Simulation summary

amorphous gallium-zinc oxide (2:1 Ga:Zn), Zn atom (with a share of the trapped electrons; neighbours O at 1.97, 2.09 and 2.22 Å; nearest metal Zn at 2.39 Å; 3.76 Å from the defect) at interstitial H (charge -1; as a hydroxyl; nearest metals Ga at 2.4 Å, Zn at 2.5 Å, Zn at 3.1 Å, Ga at 3.1 Å and Zn at 3.2 Å); r2SCAN meta-GGA (remark: a learned potential made the glass; it may ionize in a larger cell; metals trap two of the electrons); number of s electrons gained within the atom's sphere on introducing the defect: 0.15
SiGe (F-43m) at 6.25% Se occupancy of the Ge site (1.5×10²¹ Se atoms per cm³), atomically ordered alloy, neutral dopants on a regular lattice, r2SCAN cell of the dopant-free crystal, SOC off; HSE06 on r2SCAN geometries (remark: not checked against measurements; its carriers are neither clearly free nor bound); E_c(L) − E_CBM in the undoped host: 0.426 eV
Ge(111), with one H on each top Ge atom, etch step (*Ge)GeF3 + H2O(g) → *GeH + GeF3(OH)(g) (H2O breaking the last Ge-Ge back bond), 1.25 nm² cell; transition-state theory on RPBE//r2SCAN+rVV10 (remark: r2SCAN+rVV10 missed its lab check on barriers); base-10 logarithm of the reaction rate in s⁻¹ per unoccupied site, starting from the gaseous reactant at 1 Torr and 25 °C: -33.6; base-10 logarithm of the reaction rate in s⁻¹ per unoccupied site, starting from the gaseous reactant at 1 Torr and 250 °C: -18.2; base-10 logarithm of the reaction rate in s⁻¹ per unoccupied site, starting from the gaseous reactant at 1 Torr and 600 °C: -9.8
bilayer of GaSe-type Ga2SSe (Se-Ga-Ga-S from the bottom) on HfS2 sliding from AbC AccA to AbC BaaB stacking, site letters run upward, cations lowercase and anions uppercase, layers constrained to equal in-plane lattice constants; r2SCAN+rVV10 (remark: not checked against measurements); a: 3.646 Å; isotropic in-plane strain imposed on the HfS2 layer: 0.52 %; biaxial strain of the GaSe-type Ga2SSe (Se-Ga-Ga-S from the bottom) layer: -0.50 %; magnitude of the electrostatic potential step across a lone GaSe-type Ga2SSe layer on this lattice: 0.215 V; Δ(V_vac,top − V_vac,bottom): -54.7 mV; 2D switchable OOP polarization (half the absolute change in dipole moment per area): 0.242 pC/m
amorphous SiO2 surface at a coverage of 4.1 OH per nm², Hf atom (bonded to 4 O, and to O of the surface) of intact adsorbed Hf(OEt)4, at a coverage of 0.34/nm²; r2SCAN+rVV10 (remark: one small patch, and a learned potential made the glass; the surface is metastable, as it has a lower form; at best metastable, as a reacted form is lower); min. Hf-O bond distance: 1.91 Å; largest bond length d(Hf–O): 2.01 Å; Hf(adsorbate)-O(surface) bond distance: 2.37 Å; vertical distance above the highest heavy atom of the adsorbate-free surface: 1.6 Å
a-In–Ga–Zn–O with cation ratio In:Ga:Zn = 5:1:6, In atom (bonded to 5 O; 3.52 Å from the defect) at interstitial H (charge -1; as H on metal; nearest metals Zn at 1.6 Å, In at 2.0 Å, In at 3.3 Å, In at 3.3 Å and Zn at 3.4 Å); r2SCAN meta-GGA (remark: not checked against measurements; a learned potential made the glass; usually not the lowest form at this charge; without the cell's charged background, about 0.2 eV higher per unit of positive charge; with the core hole its sign may differ); ΔE_B(In 1s, initial state) with respect to the pristine-film In average: 0.03 eV; In 1s binding energy shift in the initial-state approximation, relative to the same atom without the defect: -0.04 eV
hydroxyl-covered monoclinic ZrO2(-111) with a bridging OH density of 4.5 × 10¹⁴ cm⁻², Cl atom (bonded to Ti; one of 2 alike) of intact adsorbed TiCl4, at a coverage of 0.75/nm²; r2SCAN+rVV10 (remark: a bond of the surface opens); d(Cl–Ti): 2.26 Å; vertical distance above the highest heavy atom of the adsorbate-free surface: 3.4 Å
elementary reaction TiCl4* → TiCl3* + Cl* on the Si-terminated (111) surface of C54-phase TiSi2 at a preadsorbed H coverage of 17.6 nm⁻², cell cross-section 1.36 nm^2; harmonic transition-state theory on RPBE//rev-vdW-DF2 (remark: the surface itself rearranges; the layer has a lower arrangement that the search missed; the barrier may be too high, as the path starts above the reactants' lowest state; the search may have missed a lower arrangement of the layer; may include a further rebuilding of the surface; may be too fast, as any rise to the separated fragments isn't counted; the reactant is unbound in this method, so this means little); log10 of the rate constant of the forward reaction in s⁻¹ at 200 °C: 1.8; log10 of the rate constant of the forward reaction in s⁻¹ at 300 °C: 3.6; log10 of the rate constant of the forward reaction in s⁻¹ at 400 °C: 4.9